Simulation summary

r2SCAN meta-GGA run on Pt6Zn8Al (R-3) finished: Pt 5d projected DOS at the Fermi level (states/eV per Pt atom) = 0.25, Zn 3d projected DOS at the Fermi level (states/eV per Zn atom) = 0.012, Al 3p projected DOS at the Fermi level (states/eV per Al atom) = 0.44
r2SCAN meta-GGA run on Li7US6 (R3) finished: calculated bandgap energy = 1.56 eV
r2SCAN meta-GGA run on Rb2NpI2Br4 (I4/mmm), Np-237 Moessbauer spectrometry finished: Np Mössbauer isomer shift with respect to NpAl2 = -2 mm/s
r2SCAN meta-GGA run on Ti6Co5 (Cmmm) finished: shear modulus of elasticity = 69.4 GPa, modulus of elasticity in tension = 179 GPa, Poisson ratio = 0.29, theoretical density = 6.26 g/cc, bulk modulus under hydrostatic loading = 141 GPa, universal anisotropy index A^U = 0.18
r2SCAN meta-GGA run on ScZr5Rh6 (Cmmm) finished: principal EFG component V_zz at the Sc site = 0.49 ×10²¹ V/m², asymmetry parameter of the electric field gradient at Sc = 0.08, magnitude of C_Q(Sc) = 2.62 MHz, highest pure quadrupole resonance frequency of scandium = 0.561 MHz
r²SCAN+rVV10 run on RbSnCl2F (P2_1/m) finished: principal EFG component V_zz at the Rb site = 1.19 ×10²¹ V/m², asymmetry parameter of the electric field gradient at Rb = 0.92, magnitude of C_Q(Rb) = 3.84 MHz, highest pure quadrupole resonance frequency of rubidium = 2.17 MHz, principal EFG component V_zz at the Sn site = -19.3 ×10²¹ V/m², asymmetry parameter of the electric field gradient at Sn = 0.18
HSE06 hybrid DFT run on FeVAsO6 (P4_2nm) finished: calculated bandgap energy = 2.95 eV
r2SCAN meta-GGA run on CuAu5 (C2/m) finished: ε_2 at 3 eV excluding the intraband (Drude) term = 7.3, ε_2 at 5 eV excluding the intraband (Drude) term = 4.7
r2SCAN meta-GGA run on La12MgCu5 (Immm) finished: formation energy per atom = -0.07 eV atom⁻¹
r²SCAN+U+rVV10 run on NaCuMnCl5 (C2/c) finished: net magnetization = 0.00 Bohr magnetons per atom
r2SCAN meta-GGA run on Ca2Au3In (Imm2) finished: bare Drude plasma energy = 4.83 eV, minimum unscreened ħω_p over polarizations = 4.29 eV, lowest plasmon energy = 9.47 eV, −ε_1/ε_2 at 633 nm = 0.79, opaque-surface solar absorptance α_sol = 34 %, visible light transmittance of a 10 nm film = 49 %
r²SCAN+rVV10 run on C21H21ClSn (R3) finished: avg. Bader charge (Sn) = 1.64 e, avg. Bader charge (C) = -0.10 e, avg. Bader charge (H) = 0.05 e, avg. Bader charge (Cl) = -0.68 e
r2SCAN meta-GGA run on Sc3ZnN (R-3c) finished: absorption cross section per particle volume (C_abs/V) for a small sphere immersed in water, 400 to 700 nm = 15 μm²/μm³, absorption cross section per particle volume (C_abs/V) for a small sphere immersed in water, 700 to 1350 nm = 4.9 μm²/μm³
r2SCAN meta-GGA run on Zr2IrAl8 (P4/mmm) finished: ε_2 at 3 eV excluding the intraband (Drude) term = 15, ε_2 at 5 eV excluding the intraband (Drude) term = 13
r2SCAN meta-GGA run on Y2Pt4Al3Si (P-4m2) finished: bare Drude plasma energy = 3.89 eV, minimum unscreened ħω_p over polarizations = 2.38 eV, lowest plasmon energy = 17.38 eV, −ε_1/ε_2 at 633 nm = 0.58, opaque-surface solar absorptance α_sol = 39 %, visible light transmittance of a 10 nm film = 36 %
r2SCAN meta-GGA run on Mg6PtAu12 (R-3) finished: ρλ product along the least favorable axis = 19.5 ×10⁻¹⁶ Ω m²
r²SCAN+U run on Ni3Ti(PO4)4 (Pm) finished: electron occupation of the 2p subshell per oxygen atom = 5.0, centroid of the occupied O 2p PDOS (E_F = 0) = -3.39 eV
r²SCAN+rVV10 run on K2NaAlP2 (Ibam) finished: ⟨V_Bader⟩(K) = 23.1 Å^3, ⟨V_Bader⟩(Na) = 9.5 Å^3, ⟨V_Bader⟩(Al) = 6.8 Å^3, ⟨V_Bader⟩(P) = 43.0 Å^3
r²SCAN+rVV10 run on In2NpBr4Cl2 (C2/m) finished: net magnetization = 0.33 Bohr magnetons per atom
r2SCAN meta-GGA run on CoV3S8 (P6_3mc) finished: formation energy per atom = -0.81 eV atom⁻¹
r²SCAN+rVV10 run on Rb2ThI4Br2 (C2/m) finished: calculated bandgap energy = 3.56 eV
r2SCAN meta-GGA run on KNaRhF6 (P312) finished: shortest Rh–F distance = 1.92 Å, shortest Na–F distance = 2.29 Å, shortest K–F distance = 2.65 Å
r2SCAN meta-GGA run on Ag4GaAl (P-1) finished: electron occupation of the 3p subshell per aluminum atom = 2.5, centroid of the occupied Al 3p PDOS (E_F = 0) = -3.91 eV
r²SCAN+rVV10 run on C3H2AgN3O3 (P2_1/c) finished: B_0 = 35 GPa